First-principles data

Ca$_2$Hf$_7$O$_{16}$ (space group R$\bar{3}$), (01$\bar{1}$2) face, outermost layer O, subsurface O and Hf, from the bulk band edges by HSE -> ionization potential (IP) 7.1 eV
ZnVO$_3$ (space group P$\bar{1}$), (01$\bar{2}$) face, outermost layer 2 O, subsurface ZnV, 2 O and VO$_2$, from the bulk band edges by r²SCAN -> ionization potential (IP) 5.3 eV
Li4SrP2 (space group R-3m), self-trapped hole by r²SCAN (remark: no self-trapped carrier was found) -> self-trapping energy 0.00 eV
RuAl2 (space group I4/mmm), (110) surface, ending in RuAl2 over RuAl2 by r²SCAN -> vertical relaxation of surface aluminum (negative towards the centre of the slab) 0.03 Å, vertical relaxation of surface ruthenium (negative towards the centre of the slab) -0.09 Å